DFT results

formula	case	functional	remark	result
gas-phase ligand-exchange reaction WOF₄ + AlH₃ → WH(O)F₃ + AlH₂F	-	PW6B95-D3(BJ)//ωB97X-D3(BJ)	not checked against measurements	H(products) − H(reactants) at 298 K -54.9 kJ mol⁻¹
gas-phase reaction SiH3F → SiHF + H2	-	ωB97M(2)//PBE0-D3(BJ)	not checked against measurements	298 K enthalpy of reaction 201.6 kJ mol⁻¹
gas-phase reaction BH2OH → BH2O + H	-	r²SCAN+rVV10//PBE0-D3(BJ)	not checked against measurements	298 K enthalpy of reaction 387.5 kJ mol⁻¹
gas-phase reaction CF3CHO → CF2CO + HF	-	optB88-vdW//PBE0-D3(BJ)	not checked against measurements	298 K enthalpy of reaction 172.4 kJ mol⁻¹
gas-phase reaction AlH2F → AlH2 + F	-	RPBE//PBE0-D3(BJ)	not checked against measurements	298 K enthalpy of reaction 629.6 kJ mol⁻¹
reaction Al(CH₃)₂Cl(g) + SiH₄(g) → Al(SiH₃)(CH₃)Cl(g) + CH₄(g)	-	r²SCAN-D4//ωB97X-D3(BJ)	not checked against measurements	H(products) − H(reactants) at 298 K -2.1 kJ mol⁻¹
the gas-phase reaction Al(C2H5)2(MeCp) → Al(C2H5)(MeCp) + C2H5	-	ωB97M-V//PBE0-D3(BJ)	not checked against measurements	298 K enthalpy of reaction 308.1 kJ mol⁻¹
gas-phase ligand exchange SiH(N(CH3)2)3 + Al(CH3)3 → Si(CH3)(N(CH3)2)3 + AlH(CH3)2	-	PW6B95-D3(BJ)//ωB97X-D3(BJ)	not checked against measurements	H(products) − H(reactants) at 298 K -1.3 kJ mol⁻¹
gas-phase reaction AlH(N(CH3)2)2 → AlH(N(CH3)2) + N(CH3)2	-	r²SCAN+rVV10//PBE0-D3(BJ)	not checked against measurements	298 K enthalpy of reaction 351.9 kJ mol⁻¹
gas-phase reaction Hf(CH3O)(MeCp)2(CH3) + SiH(NH2)3 → HfH(CH3O)(MeCp)2 + Si(CH3)(NH2)3	second reactant: a molecular model of a hydride on nitride; surface modeled: silicon nitride	PW6B95-D3(BJ)//ωB97X-D3(BJ)	not checked against measurements	H(products) − H(reactants) at 298 K -22.8 kJ mol⁻¹
gas-phase reaction GaH2(vinyl) → GaH3 + C2H2	-	PBE0-D3(BJ)	not checked against measurements	molar enthalpy of reaction, Δ_rH_m, at 298 K 191.5 kJ mol⁻¹; reaction entropy at 298 K and 1 bar 121 J/(mol K)
gas-phase reaction TeEt2 + NH3 → TeEt(NH2) + C2H6	-	r²SCAN-D4//PBE0-D3(BJ)	not checked against measurements	molar enthalpy of reaction, Δ_rH_m, at 298 K 15.7 kJ mol⁻¹